Formula, Symmetry, System, expt., Theory, Remark, Result
trigonal TiO2, "P3_221, #154", "biaxially strained by +2.4% in the (11-20) plane, cell otherwise fixed", "unstrained TiO2 (anatase, I41/amd): hole mass = 0.8 m_e (298 K)", PBEsol, doubtful, directionally averaged hole effective mass (harmonic mean) 1.705 m0
tetragonal CdZnTe2, "P-4m2, #115", -, -, r2SCAN, -, directionally averaged hole effective mass (harmonic mean) 0.216 m0
Rb3K3Ag2O2, P-4m2, -, -, PBE, doubtful: the gap is so narrow that the bands may be inverted, directionally averaged hole effective mass (harmonic mean) 1.117 m0
cubic Hf4CoIr3Sb4, "P-43m, #215", uniaxially strained by +3% along [111], -, PBEsol, -, directionally averaged hole effective mass (harmonic mean) 0.324 m0; E_strained − E_unstrained 10.88 meV atom⁻¹; axial stress under uniaxial loading (tensile positive) 5.818 GPa
monoclinic SnGe2O6, "C2, #5", "biaxial ε∥ = -2.4%, (001) plane", -, r2SCAN, doubtful, directionally averaged hole effective mass (harmonic mean) 6.375 m0
orthorhombic SnZn3O4, "Imm2, #44", -, -, r2SCAN, -, directionally averaged hole effective mass (harmonic mean) 0.833 m0
monoclinic Sn3SiO8, "P2/m, #10", under 10 GPa pressure, -, PBEsol, -, directionally averaged hole effective mass (harmonic mean) 1.597 m0
cubic K2SnBr6, -, "biaxial ε∥ = +1.6%, (001) plane", -, GLLB-SC, doubtful, directionally averaged hole effective mass (harmonic mean) 1.263 m0
Rb2Te, P63/mmc, at 4.5 GPa, -, SCAN, -, directionally averaged hole effective mass (harmonic mean) 0.416 m0
cubic K2SiF6, -, -, -, r2SCAN, doubtful, directionally averaged hole effective mass (harmonic mean) 5.607 m0
HfZr3O8, I-42m, -, -, PBEsol, doubtful, directionally averaged hole effective mass (harmonic mean) 1.496 m0
monoclinic In3Al2GaP3As3, "Cm, #8", uniaxially strained by -3% along [001], -, PBE, -, directionally averaged hole effective mass (harmonic mean) 0.176 m0; E_strained − E_unstrained 6.611 meV atom⁻¹; axial stress under uniaxial loading (tensile positive) -2.803 GPa
hexagonal InGaAlN3, "P6_3mc, #186", -, -, r2SCAN, -, directionally averaged hole effective mass (harmonic mean) 0.528 m0; G_VRH 89.18 GPa; polycrystalline Young's modulus (Hill) 228.8 GPa; c11 298.8 GPa; c12 115.3 GPa
monoclinic SiGe, "P2_1/m, #11", "biaxial ε∥ = -1.2%, (001) plane", -, PBEsol, doubtful: the gap is so narrow that the bands may be inverted, directionally averaged hole effective mass (harmonic mean) 0.153 m0
hexagonal AcCl3, "P6_3/m, #176", lattice fixed to that of AcBr3, -, rev-vdW-DF2, -, directionally averaged hole effective mass (harmonic mean) 1.881 m0
trigonal CdZnS2, "P3m1, #156", "[0001] axis strained by +2%, remaining dimensions unchanged", -, PBEsol, -, directionally averaged hole effective mass (harmonic mean) 0.422 m0; E_strained − E_unstrained 3.129 meV atom⁻¹; axial stress under uniaxial loading (tensile positive) 2.482 GPa